Relaxed structures from a DFT study of a vacancy of Ga in GaSb (F-43m)

They can include metastable forms and reference structures, such as a clean host or a free molecule. Learned potentials proposed many of the starting structures, and made any amorphous part.

A periodic cell (Ga127Sb128, charge -1), relaxed in r2SCAN:
255
Lattice="-12.2643 12.2643 12.2643 12.2643 -12.2643 12.2643 12.2643 12.2643 -12.2643" pbc="T T T"
Ga 12.257 12.258 -9.198
Sb 10.725 13.793 -7.666
Ga 15.329 6.138 -6.124
Ga 12.262 9.195 -6.134
Ga 9.188 12.251 -6.138
Sb 10.735 4.6 -4.594
Sb 16.861 4.603 -4.592
Sb 7.664 7.655 -4.6
Sb 13.797 7.676 -4.589
Sb 10.727 10.727 -4.604
Sb 7.657 13.791 -4.607
Ga 9.202 3.062 -3.062
Ga 15.331 3.066 -3.058
Ga 6.127 6.119 -3.069
Ga 12.266 6.136 -3.061
Ga 9.195 9.192 -3.069
Ga 6.126 12.251 -3.075
Ga 12.257 12.261 -3.066
Ga 9.192 15.323 -3.071
Sb 4.598 1.537 -1.535
Sb 10.738 1.527 -1.526
Sb 16.861 1.528 -1.526
Sb 22.99 1.532 -1.529
Sb 7.671 4.6 -1.529
Sb 13.8 4.604 -1.526
Sb 19.922 4.604 -1.525
Sb 4.599 7.659 -1.533
Sb 10.736 7.674 -1.528
Sb 7.66 10.727 -1.537
Sb 4.598 13.793 -1.539
Sb 10.723 13.795 -1.542
Ga 3.07 0.003 -0.001
Ga 6.136 3.062 0
Ga 12.269 3.064 0.006
Ga 18.391 3.068 0.006
Ga 3.062 6.128 -0.002
Ga 9.203 6.136 0.002
Ga 15.327 6.147 0.008
Ga -0.002 9.2 0.002
Ga 6.13 9.195 -0.002
Ga 12.266 9.224 0.002
Ga 3.066 12.258 -0.007
Ga 9.198 12.261 -0.006
Ga 6.133 15.325 -0.002
Ga 3.066 18.404 -0.008
Ga 0.001 21.464 -0.001
Sb 4.601 -1.535 1.535
Sb 1.529 1.531 1.534
Sb 7.673 1.528 1.536
Sb 13.8 1.525 1.536
Sb 19.923 1.528 1.536
Sb 4.603 4.6 1.534
Sb 10.738 4.604 1.536
Sb 16.86 4.606 1.537
Sb 1.532 7.665 1.535
Sb 7.675 7.676 1.534
Sb 13.802 7.69 1.538
Sb -1.535 10.738 1.534
Sb 4.599 10.731 1.533
Sb 10.752 10.77 1.539
Sb 1.533 13.795 1.529
Sb 7.67 13.8 1.534
Sb 4.599 16.865 1.529
Sb 1.534 19.929 1.533
Ga 3.066 -3.067 3.067
Ga 6.141 -0.008 3.068
Ga 12.271 -0.015 3.07
Ga 18.39 -0.016 3.063
Ga 3.066 3.066 3.066
Ga 9.205 3.066 3.067
Ga 15.33 3.066 3.066
Ga 21.456 3.065 3.067
Ga -0.009 6.14 3.067
Ga 6.139 6.138 3.065
Ga 12.272 6.147 3.063
Ga 3.067 9.198 3.066
Ga 9.214 9.223 3.06
Ga -0.001 12.267 3.07
Ga 6.135 12.268 3.063
Ga 3.066 15.33 3.067
Ga -0.002 18.392 3.063
Ga 6.133 18.392 3.071
Sb 4.598 -4.599 4.601
Sb 13.803 -1.558 4.594
Sb 19.918 -1.553 4.596
Sb 1.532 -1.533 4.599
Sb 7.679 -1.549 4.6
Sb 4.604 1.531 4.6
Sb 10.737 1.528 4.598
Sb 16.859 1.525 4.596
Sb 1.528 4.601 4.6
Sb 7.672 4.603 4.598
Sb 13.801 4.606 4.596
Sb -1.547 7.68 4.599
Sb 4.601 7.665 4.599
Sb 10.742 7.685 4.596
Sb 1.534 10.73 4.602
Sb 7.668 10.738 4.599
Sb -1.536 13.801 4.598
Sb 4.6 13.795 4.604
Sb 1.533 16.864 4.603
Sb -1.534 19.923 4.599
Ga 9.2 -6.133 6.136
Ga 6.13 -3.064 6.135
Ga 12.269 -3.095 6.127
Ga 18.379 -3.106 6.116
Ga 3.062 0.004 6.135
Ga 9.203 -0.005 6.132
Ga 15.327 -0.015 6.126
Ga -0.003 3.061 6.134
Ga 6.136 3.07 6.133
Ga 12.27 3.068 6.127
Ga 18.39 3.062 6.127
Ga -3.07 6.136 6.132
Ga 3.07 6.128 6.134
Ga 9.208 6.144 6.127
Ga 15.334 6.146 6.126
Ga 0.001 9.195 6.136
Ga 6.135 9.201 6.13
Ga 12.281 9.238 6.114
Ga -3.069 12.266 6.134
Ga 3.067 12.257 6.141
Ga 9.206 12.281 6.123
Ga -0.001 15.326 6.137
Ga 6.133 15.335 6.137
Ga -3.07 18.383 6.127
Sb 13.805 -4.64 7.642
Sb 10.724 -7.666 7.673
Sb 7.662 -4.597 7.669
Sb 16.86 -1.553 7.655
Sb 4.599 -1.526 7.669
Sb 10.737 -1.545 7.66
Sb 1.533 1.536 7.67
Sb 7.669 1.532 7.664
Sb 13.8 1.528 7.659
Sb -1.536 4.599 7.665
Sb 4.598 4.595 7.669
Sb 10.739 4.604 7.658
Sb 16.862 4.603 7.66
Sb -4.605 7.676 7.66
Sb 1.533 7.655 7.67
Sb 7.668 7.668 7.662
Sb 13.8 7.685 7.653
Sb -1.531 10.728 7.668
Sb 4.599 10.717 7.678
Sb 10.733 10.742 7.663
Sb -4.594 13.798 7.671
Sb 1.535 13.792 7.673
Sb 7.663 13.796 7.669
Sb -7.653 16.857 7.652
Ga 9.193 -9.194 9.203
Ga 6.126 -6.121 9.208
Ga 12.26 -6.133 9.197
Ga 9.195 -3.061 9.201
Ga 15.326 -3.093 9.181
Ga 3.06 -3.041 9.215
Ga 6.122 0.017 9.208
Ga 12.266 -0.005 9.194
Ga 3.066 3.065 9.219
Ga 9.203 3.071 9.193
Ga 15.331 3.065 9.193
Ga -6.133 6.136 9.194
Ga 0.01 6.113 9.21
Ga 6.136 6.132 9.2
Ga 12.27 6.144 9.189
Ga -3.064 9.193 9.201
Ga 3.071 9.167 9.22
Ga 9.201 9.203 9.196
Ga -6.131 12.266 9.196
Ga 0.005 12.252 9.208
Ga 6.131 12.26 9.203
Sb 13.797 -7.669 10.729
Sb 4.595 -4.579 10.742
Sb 10.728 -4.596 10.736
Sb 7.662 -1.522 10.734
Sb 13.798 -1.545 10.722
Sb 10.734 1.532 10.727
Sb -4.6 4.599 10.728
Sb 7.673 4.599 10.724
Sb 13.799 4.603 10.725
Sb -7.666 7.679 10.718
Sb -1.53 7.652 10.735
Sb 10.735 7.668 10.728
Sb -10.731 10.738 10.73
Sb -4.596 10.728 10.734
Sb 1.537 10.709 10.744
Sb 7.66 10.72 10.737
Sb 1.539 -1.493 10.754
Sb 4.607 1.545 10.756
Sb 1.523 4.578 10.759
Sb 4.592 7.616 10.763
Ga 12.26 -9.195 12.264
Ga 9.189 -6.121 12.27
Ga 6.114 -3.026 12.281
Ga 9.192 0.014 12.271
Ga 2.998 0.109 12.33
Ga 0.039 2.967 12.303
Ga 6.095 3.148 12.299
Ga 12.263 3.07 12.261
Ga 3.12 6.015 12.339
Ga -3.056 6.113 12.275
Ga 9.196 6.132 12.26
Ga -6.129 9.195 12.266
Ga 0.018 9.157 12.283
Ga 6.128 9.17 12.269
Ga 3.07 12.249 12.272
Ga -3.057 12.252 12.27
Ga 9.193 12.259 12.267
Sb 10.724 -7.661 13.8
Sb 7.652 -4.579 13.801
Sb 4.582 -1.468 13.802
Sb 7.647 1.549 13.783
Sb -1.507 4.576 13.787
Sb 10.727 4.595 13.798
Sb 1.547 7.598 13.81
Sb 7.643 7.626 13.805
Sb -4.595 7.655 13.798
Sb -1.521 10.709 13.802
Sb 4.594 10.706 13.803
Sb 10.722 10.72 13.799
Sb 1.692 1.76 13.961
Sb 4.458 4.369 13.962
Ga 6.126 -6.119 15.335
Ga 3.065 -3.018 15.33
Ga 9.175 -3.035 15.334
Ga 0.063 0.107 15.262
Ga -3.046 3.064 15.332
Ga 9.178 3.067 15.331
Ga 6.068 6.028 15.275
Ga 3.068 9.149 15.333
Ga -3.044 9.166 15.336
Ga 9.182 9.173 15.326
Ga 6.058 0.113 15.368
Ga 0.076 6.014 15.38
Sb 4.456 1.763 16.726
Sb 1.695 4.368 16.727
Sb 1.536 -1.469 16.848
Sb 7.659 -7.662 16.863
Sb 4.593 -4.576 16.858
Sb 7.632 -1.483 16.855
Sb -1.51 1.543 16.872
Sb -4.596 4.594 16.863
Sb 7.65 4.593 16.875
Sb -1.5 7.614 16.856
Sb 4.593 7.601 16.856
Ga 3.102 0.109 18.325
Ga 3.015 6.028 18.333
Ga 6.125 -3.038 18.39
Ga 6.1 3.003 18.365
Ga 0.034 3.143 18.361
Sb 4.59 -1.485 19.898
Sb 1.519 1.547 19.914
Ga 3.069 -3.036 21.441
Ga 3.066 3.067 21.443
Ga 0.005 0.014 21.458

A periodic cell (Ga127Sb128, charge -3), relaxed in HSE06:
255
Lattice="-12.2812 12.2812 12.2812 12.2812 -12.2812 12.2812 12.2812 12.2812 -12.2812" pbc="T T T"
Ga 9.198 9.223 -9.197
Ga 12.269 12.284 -9.204
Sb 10.744 7.677 -7.673
Sb 13.814 10.746 -7.674
Sb 10.728 13.819 -7.679
Ga 9.217 6.135 -6.131
Ga 15.357 6.137 -6.129
Ga 6.146 9.223 -6.135
Ga 12.285 9.204 -6.13
Ga 9.198 12.275 -6.135
Sb 4.606 4.607 -4.605
Sb 10.753 4.603 -4.594
Sb 16.883 4.602 -4.588
Sb 7.678 7.675 -4.603
Sb 13.818 7.668 -4.594
Sb 10.746 10.743 -4.603
Sb 7.657 13.824 -4.623
Ga 3.07 3.07 -3.07
Ga 9.223 3.056 -3.058
Ga 6.15 6.135 -3.064
Ga 3.084 9.223 -3.083
Ga 9.222 9.199 -3.059
Ga 6.146 12.275 -3.083
Ga 12.285 12.271 -3.063
Ga 9.198 15.337 -3.083
Ga 6.114 18.396 -3.102
Ga 15.351 3.07 -3.026
Ga 12.306 6.114 -3.038
Sb 4.602 13.819 -1.553
Sb 4.607 1.533 -1.535
Sb 10.764 1.543 -1.517
Sb 16.879 1.542 -1.484
Sb 23.015 1.537 -1.528
Sb 7.687 4.603 -1.528
Sb 13.823 4.598 -1.484
Sb 19.938 4.597 -1.517
Sb 4.607 7.677 -1.537
Sb 10.756 7.665 -1.525
Sb 16.878 7.657 -1.517
Sb 7.678 10.743 -1.535
Sb 13.818 10.734 -1.528
Sb 10.744 13.814 -1.537
Sb 7.668 16.884 -1.547
Sb 4.603 19.95 -1.547
Ga 3.065 -0.001 0
Ga 21.46 0.025 0.026
Ga 6.151 3.064 0.003
Ga 3.074 6.141 0
Ga 9.242 6.115 0.026
Ga 6.15 9.204 0.005
Ga 12.306 9.179 0.026
Ga 3.076 12.284 -0.011
Ga 9.217 12.271 0.005
Ga 6.137 15.345 -0.011
Ga 3.063 18.418 -0.011
Ga 15.256 0.082 0.083
Ga 12.363 2.975 0.083
Ga 18.338 3.165 0.083
Ga 15.446 6.057 0.083
Sb 4.607 -1.536 1.534
Sb 10.763 -1.518 1.543
Sb 16.879 -1.484 1.542
Sb 23.015 -1.528 1.537
Sb 1.529 1.536 1.536
Sb 7.693 1.538 1.538
Sb 19.905 1.542 1.543
Sb 4.61 4.604 1.536
Sb 10.797 4.598 1.543
Sb 13.823 7.624 1.543
Sb 1.533 7.675 1.534
Sb 7.687 7.668 1.537
Sb 4.607 10.746 1.533
Sb 10.753 10.734 1.537
Sb 1.536 13.817 1.53
Sb 7.675 13.814 1.533
Sb 4.604 16.885 1.53
Sb 1.533 19.957 1.533
Sb 14.013 1.732 1.732
Sb 16.689 4.408 1.732
Ga 12.363 0.082 2.975
Ga 18.338 6.057 2.975
Ga 3.07 -3.071 3.07
Ga 9.222 -3.058 3.056
Ga 15.351 -3.026 3.07
Ga 6.151 0.003 3.064
Ga 3.07 3.07 3.07
Ga 9.254 3.07 3.07
Ga 21.447 3.07 3.07
Ga -0.012 6.137 3.064
Ga 6.151 6.137 3.077
Ga 3.07 9.211 3.07
Ga 9.223 9.198 3.084
Ga 15.351 9.166 3.07
Ga -0.001 12.28 3.066
Ga 6.141 12.28 3.075
Ga 12.284 12.269 3.077
Ga -3.071 15.351 3.07
Ga 3.07 15.351 3.07
Ga -0.001 18.422 3.075
Ga 18.338 0.083 3.165
Ga 12.363 6.057 3.166
Sb 16.688 1.732 4.408
Sb 14.013 4.408 4.408
Sb 4.606 -4.606 4.608
Sb 10.752 -4.594 4.604
Sb 16.883 -4.588 4.603
Sb 7.687 -1.528 4.604
Sb 13.823 -1.484 4.598
Sb 19.938 -1.517 4.598
Sb 4.61 1.536 4.604
Sb 10.797 1.542 4.598
Sb 1.529 4.604 4.604
Sb 7.693 4.602 4.603
Sb 19.905 4.598 4.598
Sb 16.879 7.624 4.598
Sb -1.548 7.668 4.604
Sb 4.607 7.675 4.607
Sb 10.764 7.657 4.598
Sb 1.533 10.746 4.607
Sb 7.677 10.744 4.608
Sb 13.819 10.728 4.603
Sb -1.536 13.814 4.608
Sb 4.604 13.817 4.611
Sb 10.746 13.814 4.607
Sb -4.606 16.888 4.607
Sb 1.536 16.885 4.611
Ga 9.217 -6.131 6.136
Ga 15.357 -6.13 6.137
Ga 6.15 -3.064 6.136
Ga 12.306 -3.039 6.115
Ga 3.074 -0.001 6.141
Ga 9.242 0.025 6.115
Ga 15.446 0.083 6.057
Ga 18.338 2.975 6.058
Ga -0.012 3.064 6.137
Ga 6.151 3.076 6.137
Ga 12.363 3.165 6.058
Ga -3.103 6.115 6.115
Ga 3.065 6.141 6.141
Ga 9.223 6.146 6.146
Ga 15.256 6.058 6.058
Ga -0.01 9.204 6.136
Ga 12.275 9.198 6.146
Ga -3.078 12.271 6.136
Ga -6.141 15.347 6.141
Ga 6.135 9.217 6.151
Ga 3.064 12.284 6.152
Ga 9.204 12.285 6.151
Ga 0.003 15.345 6.152
Ga 6.137 15.357 6.152
Sb 13.823 1.542 7.624
Sb 16.879 4.598 7.624
Sb 10.744 -7.674 7.677
Sb 7.678 -4.603 7.675
Sb 13.818 -4.594 7.669
Sb 4.607 -1.537 7.677
Sb 10.756 -1.525 7.666
Sb 16.878 -1.517 7.658
Sb 1.532 1.533 7.676
Sb 7.687 1.537 7.669
Sb -1.548 4.603 7.669
Sb 4.607 4.607 7.676
Sb 10.763 4.597 7.658
Sb -4.616 7.665 7.666
Sb 1.532 7.677 7.677
Sb 7.675 7.678 7.679
Sb 13.824 7.657 7.658
Sb -1.538 10.743 7.675
Sb 10.743 10.746 7.679
Sb 4.603 10.753 7.688
Sb -4.604 13.814 7.677
Sb 1.538 13.819 7.693
Sb 7.668 13.818 7.688
Ga 9.198 -9.197 9.223
Ga 6.146 -6.135 9.223
Ga 12.285 -6.131 9.204
Ga 3.084 -3.083 9.223
Ga 9.222 -3.059 9.199
Ga 6.15 0.004 9.204
Ga 12.306 0.025 9.179
Ga 3.07 3.07 9.211
Ga 9.222 3.084 9.199
Ga 15.351 3.07 9.167
Ga -0.011 6.135 9.204
Ga 12.275 6.146 9.199
Ga 6.135 6.15 9.218
Ga -3.082 9.199 9.199
Ga 3.056 9.223 9.223
Ga 9.199 9.222 9.222
Ga 15.337 9.198 9.199
Ga -6.146 12.271 9.204
Ga -0.006 12.275 9.223
Ga 6.114 12.306 9.243
Ga 12.271 12.286 9.218
Sb 13.814 -7.674 10.746
Sb 10.746 -4.603 10.743
Sb 7.678 -1.535 10.743
Sb 13.818 -1.528 10.734
Sb 4.606 1.533 10.746
Sb 10.753 1.537 10.734
Sb 1.533 4.607 10.746
Sb 7.677 4.607 10.744
Sb 13.819 4.602 10.728
Sb -1.539 7.675 10.743
Sb 10.743 7.678 10.747
Sb -4.607 10.743 10.743
Sb 13.813 10.744 10.744
Sb 4.603 7.687 10.753
Sb 1.542 10.764 10.764
Sb 7.665 10.756 10.756
Ga 12.269 -9.205 12.285
Ga 9.198 -6.135 12.275
Ga 6.146 -3.083 12.275
Ga 12.285 -3.064 12.271
Ga 3.076 -0.012 12.285
Ga 9.217 0.005 12.271
Ga -0.001 3.065 12.281
Ga 6.14 3.074 12.281
Ga 12.284 3.076 12.27
Ga -3.078 6.135 12.271
Ga 3.063 6.151 12.285
Ga 9.204 6.15 12.286
Ga -6.146 9.204 12.271
Ga -0.006 9.223 12.275
Ga 6.114 9.242 12.307
Ga 12.271 9.217 12.286
Ga -3.059 12.275 12.275
Sb 10.728 -7.679 13.819
Sb 7.657 -4.624 13.824
Sb 4.602 -1.553 13.819
Sb 10.744 -1.537 13.814
Sb 1.536 1.529 13.817
Sb 7.675 1.533 13.815
Sb -1.536 4.607 13.815
Sb 4.604 4.61 13.817
Sb 10.745 4.607 13.814
Sb -4.604 7.677 13.814
Sb 1.537 7.693 13.819
Sb 7.668 7.687 13.818
Ga 9.198 -3.083 15.337
Ga 6.137 -0.011 15.345
Ga -6.141 6.14 15.347
Ga 0.003 6.151 15.345
Ga -3.071 3.07 15.352
Ga 3.07 3.07 15.352
Ga 6.137 6.151 15.358
Sb 7.668 -1.547 16.885
Sb 4.604 1.53 16.886
Sb -4.606 4.606 16.889
Sb 1.536 4.61 16.886
Ga 6.114 -3.102 18.396
Ga 3.064 -0.011 18.418
Ga -0.001 3.074 18.422
Sb 4.603 -1.547 19.95
Sb 1.533 1.533 19.957

A periodic cell (Ga127Sb128, charge -3), relaxed in DD-r2SCAN (6.5% exact exchange):
255
Lattice="-12.2437 12.2437 12.2437 12.2437 -12.2437 12.2437 12.2437 12.2437 -12.2437" pbc="T T T"
Ga 9.171 9.194 -9.169
Ga 12.232 12.247 -9.177
Sb 13.771 10.714 -7.651
Sb 10.695 13.777 -7.655
Sb 10.711 7.654 -7.65
Ga 9.189 6.117 -6.112
Ga 15.31 6.119 -6.111
Ga 6.127 9.195 -6.116
Ga 12.248 9.176 -6.112
Ga 9.17 12.238 -6.116
Sb 4.592 4.594 -4.592
Sb 10.719 4.59 -4.58
Sb 16.831 4.589 -4.574
Sb 13.775 7.646 -4.58
Sb 7.654 7.652 -4.589
Sb 10.713 10.711 -4.589
Sb 7.635 13.782 -4.608
Ga 3.06 3.061 -3.061
Ga 6.131 6.117 -3.054
Ga 3.074 9.194 -3.072
Ga 6.127 12.238 -3.073
Ga 12.248 12.234 -3.054
Ga 9.171 15.291 -3.072
Ga 6.096 18.341 -3.092
Ga 15.304 3.061 -3.018
Ga 12.268 6.097 -3.03
Ga 9.193 9.172 -3.05
Sb 4.593 1.529 -1.53
Sb 10.729 1.539 -1.514
Sb 16.827 1.538 -1.48
Sb 22.944 1.533 -1.524
Sb 7.663 4.59 -1.524
Sb 13.78 4.584 -1.48
Sb 19.879 4.584 -1.514
Sb 10.722 7.643 -1.521
Sb 16.826 7.636 -1.514
Sb 4.593 7.653 -1.531
Sb 7.654 10.711 -1.53
Sb 13.775 10.702 -1.524
Sb 4.588 13.777 -1.548
Sb 10.711 13.772 -1.532
Sb 7.645 16.833 -1.542
Sb 4.589 19.889 -1.542
Ga 3.056 0 0
Ga 21.394 0.025 0.025
Ga 6.132 3.055 0.003
Ga 3.064 6.122 0
Ga 9.213 6.097 0.025
Ga 6.131 9.176 0.005
Ga 12.268 9.152 0.025
Ga 3.066 12.247 -0.011
Ga 9.189 12.234 0.005
Ga 6.118 15.299 -0.011
Ga 3.054 18.362 -0.011
Ga 15.21 0.079 0.079
Ga 12.322 2.968 0.079
Ga 18.286 3.155 0.079
Ga 15.397 6.043 0.079
Sb 4.593 -1.53 1.529
Sb 10.729 -1.514 1.538
Sb 16.827 -1.48 1.538
Sb 22.944 -1.524 1.532
Sb 1.524 1.532 1.532
Sb 7.669 1.534 1.533
Sb 19.845 1.538 1.538
Sb 4.596 4.59 1.532
Sb 10.763 4.584 1.538
Sb 7.663 7.646 1.532
Sb 13.78 7.602 1.538
Sb 1.528 7.652 1.529
Sb 4.592 10.714 1.528
Sb 10.719 10.702 1.532
Sb 1.531 13.776 1.525
Sb 7.651 13.773 1.528
Sb 4.589 16.834 1.525
Sb 1.528 19.896 1.528
Sb 13.96 1.718 1.717
Sb 16.647 4.405 1.718
Ga 12.322 0.079 2.968
Ga 18.286 6.043 2.968
Ga 3.06 -3.061 3.061
Ga 15.304 -3.017 3.061
Ga 6.132 0.004 3.055
Ga 3.06 3.061 3.061
Ga 9.225 3.061 3.061
Ga 21.382 3.061 3.061
Ga -0.012 6.119 3.055
Ga 6.132 6.119 3.067
Ga 15.304 9.14 3.061
Ga 3.06 9.183 3.061
Ga 9.193 9.172 3.075
Ga -0.001 12.244 3.056
Ga 6.121 12.244 3.065
Ga 12.246 12.233 3.067
Ga -3.062 15.305 3.061
Ga 3.06 15.305 3.061
Ga -0.001 18.366 3.065
Ga 18.286 0.079 3.154
Ga 12.322 6.043 3.154
Sb 16.647 1.718 4.404
Sb 13.96 4.405 4.404
Sb 4.592 -4.591 4.593
Sb 10.719 -4.579 4.589
Sb 16.831 -4.573 4.589
Sb 7.663 -1.524 4.589
Sb 13.78 -1.48 4.584
Sb 19.879 -1.514 4.584
Sb 4.596 1.532 4.59
Sb 10.763 1.538 4.584
Sb 1.524 4.59 4.59
Sb 7.669 4.589 4.589
Sb 19.845 4.584 4.584
Sb -1.543 7.646 4.589
Sb 10.729 7.636 4.584
Sb 16.827 7.602 4.584
Sb 4.593 7.652 4.593
Sb 1.528 10.714 4.593
Sb 7.652 10.712 4.594
Sb 13.776 10.696 4.589
Sb -1.531 13.773 4.593
Sb 4.589 13.776 4.597
Sb 10.712 13.772 4.593
Sb -4.592 16.837 4.593
Sb 1.531 16.834 4.597
Ga 15.397 0.079 6.043
Ga 18.286 2.968 6.043
Ga 12.322 3.154 6.043
Ga 15.21 6.043 6.043
Ga 9.189 -6.112 6.117
Ga 15.31 -6.111 6.119
Ga 6.131 -3.054 6.117
Ga 12.268 -3.03 6.097
Ga 3.064 0 6.122
Ga 9.213 0.025 6.097
Ga -0.012 3.055 6.118
Ga 6.132 3.067 6.118
Ga -3.093 6.097 6.097
Ga 3.056 6.122 6.122
Ga 9.194 6.128 6.128
Ga -0.011 9.176 6.117
Ga 6.116 9.19 6.132
Ga 12.237 9.171 6.128
Ga -3.068 12.234 6.117
Ga 3.054 12.247 6.133
Ga 9.175 12.249 6.132
Ga -6.123 15.3 6.122
Ga 0.002 15.299 6.133
Ga 6.118 15.311 6.133
Sb 13.775 -4.58 7.646
Sb 10.722 -1.52 7.642
Sb 16.826 -1.514 7.636
Sb 7.663 1.533 7.646
Sb 13.78 1.538 7.602
Sb -1.543 4.59 7.646
Sb 10.729 4.584 7.636
Sb 16.827 4.584 7.602
Sb -4.602 7.643 7.642
Sb 13.781 7.636 7.636
Sb 10.711 -7.65 7.653
Sb 7.654 -4.589 7.652
Sb 4.593 -1.531 7.653
Sb 1.528 1.529 7.652
Sb 4.593 4.593 7.652
Sb 1.527 7.653 7.653
Sb 7.651 7.655 7.655
Sb -1.534 10.711 7.652
Sb 4.589 10.72 7.664
Sb 10.71 10.714 7.655
Sb -4.591 13.772 7.653
Sb 1.532 13.777 7.67
Sb 7.645 13.776 7.664
Ga 15.304 3.061 9.139
Ga 9.171 -9.169 9.194
Ga 6.127 -6.116 9.195
Ga 12.248 -6.112 9.176
Ga 3.074 -3.072 9.194
Ga 9.193 -3.05 9.172
Ga 6.131 0.005 9.176
Ga 12.268 0.025 9.152
Ga 3.06 3.061 9.183
Ga 9.193 3.075 9.172
Ga -0.011 6.117 9.176
Ga 6.116 6.132 9.189
Ga 12.237 6.128 9.171
Ga -3.073 9.172 9.171
Ga 3.046 9.194 9.194
Ga 9.171 9.194 9.194
Ga 15.29 9.172 9.172
Ga -6.128 12.234 9.176
Ga -0.007 12.238 9.195
Ga 12.233 12.249 9.189
Ga 6.096 12.269 9.214
Ga -3.051 15.291 9.194
Sb 13.771 -7.651 10.713
Sb 10.713 -4.588 10.711
Sb 7.654 -1.53 10.711
Sb 13.775 -1.523 10.702
Sb 4.592 1.529 10.713
Sb 10.719 1.533 10.702
Sb 1.528 4.594 10.713
Sb 7.652 4.594 10.712
Sb 13.776 4.589 10.695
Sb -1.534 7.652 10.711
Sb 4.589 7.664 10.72
Sb 10.71 7.655 10.714
Sb -4.593 10.711 10.71
Sb 1.537 10.73 10.73
Sb 7.641 10.723 10.723
Sb 13.771 10.712 10.712
Ga 12.232 -9.176 12.247
Ga 9.17 -6.116 12.238
Ga 6.127 -3.073 12.238
Ga 12.248 -3.054 12.234
Ga 3.066 -0.011 12.247
Ga 9.189 0.005 12.234
Ga -0.001 3.057 12.244
Ga 6.121 3.065 12.244
Ga 12.246 3.067 12.233
Ga -3.068 6.117 12.234
Ga 3.054 6.133 12.247
Ga 9.175 6.132 12.249
Ga -6.128 9.176 12.234
Ga -0.007 9.195 12.238
Ga 12.233 9.19 12.249
Ga -3.05 12.238 12.238
Ga 6.096 9.214 12.269
Sb 10.695 -7.655 13.777
Sb 7.635 -4.608 13.782
Sb 4.588 -1.548 13.777
Sb 10.711 -1.531 13.772
Sb 1.531 1.525 13.775
Sb 7.651 1.529 13.773
Sb -1.531 4.594 13.773
Sb 4.589 4.597 13.775
Sb 10.713 4.593 13.772
Sb -4.591 7.654 13.771
Sb 1.532 7.67 13.777
Sb 7.645 7.664 13.776
Ga 9.171 -3.072 15.291
Ga 6.118 -0.011 15.298
Ga -3.062 3.061 15.305
Ga 3.06 3.061 15.305
Ga -6.123 6.122 15.3
Ga 0.002 6.133 15.298
Ga 6.118 6.133 15.311
Ga -3.051 9.194 15.291
Sb 7.645 -1.542 16.833
Sb 4.589 1.525 16.834
Sb -4.592 4.593 16.837
Sb 1.531 4.597 16.834
Ga 6.096 -3.092 18.34
Ga 3.054 -0.011 18.362
Ga -0.001 3.066 18.365
Sb 4.589 -1.542 19.889
Sb 1.528 1.529 19.896
